DFT results

With PBEsol, we obtain for Co diffusion in bulk hcp Ru (remark: the same calculation in r2SCAN missed its lab check) an E$_m$ of the Co–vacancy complex on Ru sites of 2.17 eV.